First-principles data

When α-germanium telluride (112̄0) (12.7 Å thick film) is calculated with DFT (LDA), the E_surf is 0.42 J/m2.

When the (010) surface of TaNbAsP (Imm2) (3.4 Å film) is calculated with DFT-PBE, the E_surf is 1.79 J/m2.

We ran WC on the (0001) surface of VAlBi (P3112) (12.1 Å film) (remark: doubtful: it includes the strain energy of another functional's geometry) and found that its E_surf is 0.85 J/m2.

We ran r2SCAN+D4 on CuPt-ordered InGaSb₂ (112̄0) (R3m) (8.9 Å thick film) (remark: doubtful: it includes the strain energy of another functional's geometry) and found that its E_surf is 0.54 J/m2.

We ran PET-OMAD-S (machine-learned potential) on rhombohedral In₂Ga₂P₃As (112̄0) (R3m) (10.2 Å thick film) and found that its E_surf is 0.63 J/m2.

We ran SevenNet-l3i5 (machine-learned potential) on the (010) surface of orthorhombic TiVO₄ (titanium vanadium oxide) (Cmmm) (6.6 Å thick film) and found that its E_surf is 0.35 J/m2.

We ran PET-MAD-S 1.6 (machine-learned potential) on hexagonal zinc telluride (101̄0) (P6₃mc) (7.5 Å thick film) and found that its E_surf is 0.31 J/m2. In experiments on ZnTe (F-43m), the surface energy is 0.56 J/m² ((110) face, fracture energy, fracture experiments).

When rhombohedral WSiC₂ (112̄0) (R3m) (4.7 Å thick film) is calculated with PET-OMat-S (machine-learned potential), the E_surf is 1.96 J/m2.

When hexagonal TiW₂CN₂ (112̄0) (P6̄m2) (4.3 Å thick film) is calculated with DFT-r2SCAN, the E_surf is 3.52 J/m2.

When the (010) surface of TiGeSi (C2/c) (12.5 Å film) is calculated with DFT-PBE (remark: doubtful: it includes the strain energy of another functional's geometry), the E_surf is 1.40 J/m2.

When baddeleyite titanium dioxide (100) (14.1 Å thick film) is calculated with DFT-r2SCAN, the E_surf is 1.33 J/m2. In the lab, TiO2 (rutile, P42/mnm) shows a mean surface energy of 2.2 J/m² (calorimetry).

When orthorhombic cadmium stannate (010) (Pbam) (14.9 Å thick film) is calculated with DFT-PBEsol, the E_surf is 0.96 J/m2.